Calculated properties

* amorphous SiO2 with 4.1 OH groups/nm², O atom (bonded to Mo) of intact adsorbed MoOCl4, adsorbed at an areal density of 0.69/nm²: r2SCAN ΔSCF on r2SCAN+rVV10 geometries (remark: not checked against measurements; one small patch, and a learned potential made the glass; the surface is metastable, as it has a lower form) O 1s XPS chemical shift referenced to the O atom bonded to Mo in the free MoOCl4 molecule -1.14 eV, O 1s CLS in the initial-state approximation, relative to O bonded to Mo in isolated MoOCl4 molecules -0.43 eV, screening term in ΔEB(O 1s) relative to Mo-bound O in MoOCl4(g) -0.71 eV
* InGaZnO4 (indium gallium zinc oxide) (P2/m, monoclinic), F_O, Ga and Zn ordered in rows, charge +1, on the O site with 1 Zn at 1.98 Å and 3 In at 2.15 to 2.17 Å, atom: O with 1 Zn at 2.02 Å and 3 In at 2.13 to 2.19 Å, 2.8 Å from the defect: r2SCAN ΔSCF (remark: such values missed their lab check) O 1s core-level shift relative to the same site in the perfect crystal 0.58 eV, O 1s binding energy minus its site-averaged value in the defect-free lattice 0.35 eV, O 1s BE shift due to initial-state effects, relative to the same lattice site in the pristine bulk 0.59 eV, final-state contribution to the O 1s core-level shift relative to the same site in the perfect crystal -0.01 eV
* amorphous SiO2 with an amorphous HfO2 overlayer, O atom (bonded to 1 Si at 1.65 Å and 2 Hf at 2.14 to 2.32 Å; 2.3 Å from the defect's centre; 1.2 Å into the amorphous HfO2 from the interface) at an O vacancy (charge +2; 2.7 Å into the amorphous HfO2 from the interface) in a stack: PBEsol ΔSCF on HSE06 geometries (remark: atoms' shifts narrowly missed their lab check; one small model of the interface; includes a wider rearrangement of the stack) O 1s binding energy shift with respect to the same atom without the defect 1.08 eV, O 1s core-level shift in the initial-state approximation, with respect to the same atom in the absence of the defect 1.18 eV, contribution of final-state screening to the oxygen 1s XPS shift compared with the same atom without the defect -0.10 eV
* beta-Ga2O3 (C2/m), C on O's site next to N on O's site, charge +3, on the O site with 3 Ga at 1.84 to 1.94 Å, atom: O with 1 C at 1.38 Å and 2 Ga at 2.05 Å, 1.4 Å from the defect: r2SCAN ΔSCF (remark: such values missed their lab check) O 1s core-level shift relative to the same site in the perfect crystal 2.88 eV, O 1s binding energy minus its site-averaged value in the defect-free lattice 2.65 eV, O 1s BE shift due to initial-state effects, relative to the same lattice site in the pristine bulk 2.93 eV, final-state contribution to the O 1s core-level shift relative to the same site in the perfect crystal -0.05 eV
* TiN(001)/m-HfO2(010)/TiN(001) stack with 7.5 extra O atoms per nm², O atom (bonded to 1 Ti at 1.96 Å and 2 Hf at 2.14 to 2.17 Å; 2.8 Å from the defect's centre; 1.9 Å into the monoclinic HfO2(010) from the electrode's outer plane) at an N vacancy (in the electrode's outer plane) in a stack: LAK ΔSCF on r2SCAN geometries (remark: atoms' shifts narrowly missed their lab check; one small model of the interface; includes a wider rearrangement of the stack; atoms move off their sites; the shift's zero is unsure by a few tenths of an eV) BE(O 1s) − mean BE(O 1s in defect-free monoclinic HfO2(010), 3–5.5 Å from the metal) 0.02 eV
* HfO2/SiO2/strained-Si0.75Ge0.25(001) stack (Si in-plane lattice parameter), O atom (bonded to 2 Si at 1.61 to 1.64 Å with an angle of 139°; 3.5 Å from the defect's centre; 0.8 Å into the amorphous SiO2 from the Si0.75Ge0.25/SiO2 interface at the channel's lower face) at a Si dangling bond (backed by two Ge and one Si) (charge 0; spin moment 1 μB; 0.6 Å into the Si0.75Ge0.25 from the Si0.75Ge0.25/SiO2 interface at the channel's lower face) in a stack: HSE06 ΔSCF (remark: atoms' shifts narrowly missed their lab check; one small model of the interface; the alloy is an ordered stand-in; the mean of any spin-split line) O 1s core-electron binding energy (CEBE) minus its mean inside the amorphous SiO2 on the channel's top face without the defect -0.78 eV
* a-In–Ga–Zn–O with cation ratio In:Ga:Zn = 2:1:2, O atom (neighbours Ga at 1.84 Å (which has 4 O), Zn at 2.09 Å (4 O), In at 2.23 Å (6 O), In at 2.30 Å (6 O)), defect-free, melt-quenched sample 4: r2SCAN ΔSCF (remark: not checked against measurements; a learned potential made the glass) O 1s BE shift vs. mean O BE of the defect-free film 0.10 eV
* Si(111)–SiO2 interface, O atom (bonded to 2 Si at 1.62 to 1.63 Å with an angle of 120°; 2.7 Å from the defect's centre; 5.8 Å into the amorphous SiO2 from the interface) at an O vacancy (charge 0; 5.1 Å into the amorphous SiO2 from the interface) in a stack: HSE06 ΔSCF (remark: atoms' shifts narrowly missed their lab check; one small model of the interface) O 1s binding energy shift with respect to the same atom without the defect 0.15 eV
* Si(001)–Si4O5N2 interface, O atom (bonded to 2 Si at 1.63 to 1.65 Å with an angle of 121°; 5.3 Å from the defect's centre; 1.9 Å into the Si from the interface) at interstitial H (charge -1; 0.7 Å into the Si from the interface) in a stack: PBEsol ΔSCF on HSE06 geometries (remark: atoms' shifts narrowly missed their lab check; one small model of the interface; includes this model's interface dipole) EB − ⟨EB⟩ for O 1s (average taken inside the amorphous Si4O5N2 without the defect) -1.57 eV, O 1s ΔBE (initial-state part, ref. mean BE inside a-Si4O5N2 without the defect) -0.44 eV, screening contribution to the O 1s binding-energy shift with respect to the average inside the a-Si4O5N2 without the defect -1.13 eV
* a-In–Ga–Zn–O with cation ratio In:Ga:Zn = 3:2:1, O atom (neighbours Ga at 1.84 Å (which has 4 O), Zn at 2.14 Å (6 O), In at 2.27 Å (5 O), In at 2.31 Å (6 O); 3.29 Å from the defect) at an O vacancy (charge +2; the missing O was bonded to 2 In, 1 Ga and 1 Zn; nearest metals Zn at 2.5 Å, In at 2.8 Å, Ga at 2.8 Å, In at 3.3 Å and In at 3.5 Å): HSE06 ΔSCF on r2SCAN geometries (remark: not checked against measurements; a learned potential made the glass; includes a lasting rearrangement of the glass; without the cell's charged background, about 0.2 eV higher per unit of positive charge) O 1s BE shift vs. mean O BE of the defect-free film 0.22 eV
* pristine aluminum (111) substrate, O atom (bonded to Mo, and to Al of the surface; one of 2 alike) of intact adsorbed MoO2Cl2, adsorbed at an areal density of 0.91/nm²: RPBE ΔSCF on r2SCAN+rVV10 geometries (remark: not checked against measurements; partly dissociated, with a bond stretched by over 18%; at best metastable, as a reacted form is lower) BE(O 1s) + Φ(adsorbate-free surface) − BE(O 1s, O bonded to Mo in MoO2Cl2 gas) -4.76 eV
* monoclinic hafnium dioxide, H_i–Mg_Hf, charge -1, atom: O with 3 Hf at 2.09 to 2.22 Å and 1 Mg at 2.14 Å, 2.1 Å from the defect: r2SCAN ΔSCF (remark: such values missed their lab check) O 1s core-level shift relative to the same site in the perfect crystal -0.63 eV, O 1s binding energy minus its site-averaged value in the defect-free lattice -0.39 eV, O 1s BE shift due to initial-state effects, relative to the same lattice site in the pristine bulk -0.70 eV, final-state contribution to the O 1s core-level shift relative to the same site in the perfect crystal 0.07 eV
* 4H-carborundum, O_i–P_Si, 4H polytype, charge +1, on the Si site with 4 C at 1.88 to 1.89 Å and the C site with 4 Si at 1.88 to 1.90 Å, atom: O with 1 C at 1.40 Å and 2 Si at 1.61 to 2.01 Å, part of the defect: r2SCAN ΔSCF (remark: such values missed their lab check) ΔEB(O 1s) relative to O_C (q = +2) -1.57 eV, initial-state term of ΔEB(O 1s) (reference: O on the C site, defect charge +2) -2.43 eV, O 1s XPS shift due to final-state effects (referenced to oxygen substituting for carbon in the +2 charge state) 0.86 eV
* amorphous oxide of In and Zn in the atomic ratio 1:3, O atom (of a hydroxyl; neighbours Zn at 2.03 Å (which has 4 O), Zn at 2.04 Å (4 O), Zn at 2.09 Å (4 O); H at 1.003 Å; 1.0 Å from the defect) at interstitial H (charge +1; as a hydroxyl; nearest metals Zn at 2.3 Å, Zn at 2.4 Å, Zn at 2.4 Å, Zn at 2.6 Å and Zn at 2.6 Å): LAK ΔSCF on r2SCAN geometries (remark: a learned potential made the glass; without the cell's charged background, about 0.2 eV higher per unit of positive charge) O 1s BE shift vs. mean O BE of the defect-free film 1.53 eV
* amorphous HfO2 between W(110) electrodes, O atom (bonded to 1 Hf at 2.04 Å and 3 W at 2.09 to 2.16 Å; 1.2 Å outside the electrode's outer plane) in a stack: PBEsol ΔSCF on r2SCAN geometries (remark: atoms' shifts narrowly missed their lab check; one small model of the interface; the stack has a lower, rebuilt form; the shift's zero is unsure by a few tenths of an eV) O 1s core-level shift with respect to the mean binding energy in a-HfO2 3–5.5 Å from the metal 1.00 eV, O 1s BE shift excluding final-state screening, referenced to the mean line of the amorphous HfO2 region 3 to 5.5 Å from the metal 1.38 eV, screening contribution to the O 1s binding energy shift relative to the average at 3–5.5 Å from the metal in amorphous HfO2 -0.38 eV
* amorphous SiO2 with an amorphous Al2O3 overlayer, O atom (bonded to 3 Al at 1.78 to 1.94 Å; 3.5 Å from the defect's centre; 3.7 Å into the amorphous Al2O3 from the interface) at an O vacancy (charge 0; 4.4 Å into the amorphous Al2O3 from the interface) in a stack: PBEsol ΔSCF on HSE06 geometries (remark: atoms' shifts narrowly missed their lab check; one small model of the interface; includes a wider rearrangement of the stack; atoms move off their sites) O 1s binding energy shift with respect to the same atom without the defect 0.14 eV, O 1s core-level shift in the initial-state approximation, with respect to the same atom in the absence of the defect 0.08 eV, contribution of final-state screening to the oxygen 1s XPS shift compared with the same atom without the defect 0.06 eV